r²SCAN with HSE06 band edges run on (H3O)LiSO4 (Pna21), O interstitial, at the defect's most favorable μ limit finished: formation energy with Fermi level in mid gap = 1.84 eV
r²SCAN+rVV10 run on (10-10) La3CuSnSe7 surface (P63), terminated by a half-occupied layer of Cu, with Se beneath finished: outer atoms move out from slab middle (Cu) = -0.91 Å